Computed values

Zr₂HfS₆ (P3̄m1), -3.6% (101̄0) biaxial strain, out-of-plane dimension fixed by DFT-LDA => elastic strain energy 39.76 meV/atom, average in-plane stress (tensile positive) -10.49 GPa
GaAl₂In₂Y₃N₈ (Cm), -2.4% axial strain in the [100] direction by r²SCAN => elastic strain energy 5.221 meV/atom, tension-positive uniaxial stress -6.161 GPa
ZrGeO4 (I-4m2), -1.5% biaxial strain in the (110) plane by GGA-PBEsol => elastic strain energy 4.079 meV/atom, average in-plane stress (tensile positive) -3.400 GPa
BiTeI, ultrathin sheet, strained +1.5% along both in-plane axes by DFT-LDA => elastic strain energy 2.966 meV/atom, average in-plane stress σ_2D (+ tensile, − compressive) 0.568 N/m